Computed values

formula & symmetry & case & functional & remark & ΔE_sub [eV] \\
\hline
CaMgAg₄ & F-43m & gold substitutional on magnesium, 1 out of 4 & MS-B86bl & - & 0.01 \\
GaAl₃N₂As₂ & P3m1 & germanium substitutional on arsenic (next to 4 Al), 1 out of 8 & vdW-DF-cx & doubtful: it includes the strain energy of another functional's geometry & 1.02 \\
In3GaP3As & Amm2 & Hg substituting for Ga, 1 in 4 & r2SCAN+D3(BJ)-ATM & - & 1.76 \\
Mg2LaPd2 & I4/mmm & Ce substituting for La, 1 in 5 & MACE-MPA-0 (machine-learned potential) & - & 0.52 \\
calcium dialuminate (CaAl₄O₇) & C2/c & germanium substitutional on oxygen (site 1 of 4), 1 out of 28 & DFT (PBEsol) & - & 8.93 \\
Sc7GaN8 & C2/m & C substituting for N (site 2 of 4), 1 in 24 & hybrid DFT (HSE06) & doubtful: it includes the strain energy of another functional's geometry & 4.47 \\
LaGaGe & P3m1 & copper substitutional on gallium, 1 out of 8 & MS0 & doubtful: it includes the strain energy of another functional's geometry & 0.04 \\
fergusonite lutetium niobate & - & phosphorus substitutional on oxygen (3-fold site), 1 out of 16 & SevenNet-l3i5 (machine-learned potential) & - & 6.43 \\
L21 TiCu₂Al & - & antimony substitutional on aluminum, 1 out of 8 & DFT (r2SCAN) & doubtful: it includes the strain energy of another functional's geometry & 1.55 \\
BaIrIn2 & R3m & Ge substituting for In (site 2 of 2), 1 in 16 & PET-OMAD-S (machine-learned potential) & - & -0.21 \\
Ti₄Ni₄Ge₃Si₅ & Pm & manganese substitutional on nickel (site 1 of 4), 1 out of 8 & DFT (PBEsol) & - & 0.47 \\
BaPd₂Al₃ & Cmcm & gold substitutional on palladium, 1 out of 8 & mBEEF & doubtful: it includes the strain energy of another functional's geometry & 0.44 \\
MnRh₅Se₈ & I-4m2 & phosphorus substitutional on selenium (next to 4 Rh), 1 out of 16 & DFT (r2SCAN) & - & 0.37 \\
CdHg₃Zn₄Te₈ & Pmm2 & indium substitutional on mercury (site 2 of 2), 1 out of 6 & optB86b-vdW & doubtful: it includes the strain energy of another functional's geometry & 0.14 \\
Cu₄MnTe₄ & I-42m & rhenium substitutional on manganese, 1 out of 4 & r2SCAN+rVV10 & doubtful: it includes the strain energy of another functional's geometry & 2.37 \\
LaPtSi₂ & C2/c & gallium substitutional on silicon (3-fold site), 1 out of 16 & DFT (r2SCAN) & - & 0.15 \\
YSi3 & I4/mmm & V substituting for Y (site 2 of 2), 1 in 8 & DFT (r2SCAN) & doubtful & 2.77 \\
L12 Pt3In & Pm-3m & Ga substituting for Pt, 1 in 24 & SevenNet-l3i5 (machine-learned potential) & - & -0.57 \\
Y₂CS & R-3m & nitrogen substitutional on carbon, 1 out of 7 & MS-PBEl & doubtful: it includes the strain energy of another functional's geometry & -2.39 \\
Ba2Mg4Sn3Sb & P-4m2 & Ge substituting for Sb, 1 in 4 & PET-MAD-S 1.6 (machine-learned potential) & - & 0.58 \\
MgTiPdIn & P4mm & Ge substituting for In, 1 in 8 & r2SCAN+SOC & - & 0.04 \\
Cs₂CaI₄ & I4/mmm & selenium substitutional on iodine (2-fold site), 1 out of 20 & SevenNet-l3i5 (machine-learned potential) & - & 1.80 \\
LaAuSTe & Pbcm & As substituting for S, 1 in 8 & MACE-MPA-0+D3(BJ) (machine-learned potential) & - & 1.75 \\
B11 TiAu & P4/nmm & aluminum substitutional on titanium, 1 out of 16 & MACE-MPA-0 (machine-learned potential) & - & 0.24 \\